Calculated properties

[r²SCAN+rVV10] a-SiO2 (4.1 OH/nm²), band of the rock of CH3 bonded to N (mixed with the antisymmetric N-C stretch of CH3 bonded to N; the 4th highest in wavenumber of 4 such; 4 modes per cell) at the reacting site after the step O-H* + SiMe2(NMe2)2 → O-SiMe(NMe2)2* + CH4, 1.5 nm² per periodic cell (remark: one small patch, and a learned potential made the glass; the product may have lower forms): assigned motion's contribution to the vibrational band = 78 %